Calculated properties

Calculations on a Ga atom (bonded to 5 O; 3.68 Å from the defect) at interstitial H (charge +1; as a hydroxyl; nearest metals Zn at 2.3 Å, In at 2.6 Å, Ga at 2.6 Å, Zn at 2.7 Å and In at 3.0 Å) in a-InGaZnO4 model prepared by cooling at 270 K/ps with LAK on r2SCAN geometries (remark: such values missed their lab check; a learned potential made the glass) yield a quadrupole coupling C_Q of ⁷¹Ga of -9.6 MHz.